DFT results

Crystal  Case  Theory  Remark  Infrared intensity (per cell, field normal to the surface) [km/mol]
alpha-cristobalite SiO2 (101) surface carrying 4.9 × 10¹⁴ single silanols/cm²  band of the Si-Si stretch of Si bonded to three Cl and Si (mixed with the symmetric Si-Cl stretch of Cl bonded to Si; one mode per cell) at the reacting site after the step O-SiMe3* + Si2Cl6 → O-Si(SiCl3)Cl2* + SiMe3Cl (earlier: SiMe3(NMe2) binds at O-H and loses NMe2 as HNMe2; SiCl3 = trichlorosilyl), cell area 1.6 nm²  r2SCAN+rVV10  not checked against measurements; the product may have lower forms  9.6